DFT results

DFT-LDA predicts that a neutral native Se interstitial in SeTeZr (P3m1) (vs. pure elements, 27 atoms/cell) (remark: doubtful: it includes the strain energy of another functional's geometry) has a formation energy of 1.78 eV. GGA-PBE gives a neutral Cu-on-Ag antisite defect (site 2 of 2) in Ag₂Cu₃Se₄ (P-43m) (vs. pure elements, 36 atoms/cell) (remark: doubtful: it includes the strain energy of another functional's geometry) a formation energy of -0.99 eV.